| crystal | symmetry | system | functional | remark | incompressibility [GPa] |
|---|---|---|---|---|---|
| Ir2NiSn intermetallic | P4/mmm | - | DFT (LDA) | - | 269 |
| Ta2VPd9 intermetallic | P4/mmm | - | SevenNet-l3i5 (machine-learned potential) | - | 181 |
| Fe2AlSi | P4/mmm | - | MACE-MPA-0 (machine-learned potential) | - | 226 |
| Zr2Ag2Tl3Sn intermetallic | Fmmm | - | SevenNet-0 (machine-learned potential) | - | 77 |
| WCu4 | R-3m | on the lattice of WPd4 | EAM (force field) | - | 70 |
| Bi4Sb2Se9 | Cm | - | PET-OMat-S+D3(BJ) (machine-learned potential) | - | 38 |
| Mg5Zn2Se3Te4 | R3m | - | PET-OMAD-S (machine-learned potential) | - | 42 |
| MnPtAu2 intermetallic | P4/mmm | - | PET-OMat-S (machine-learned potential) | not the ground state | 150 |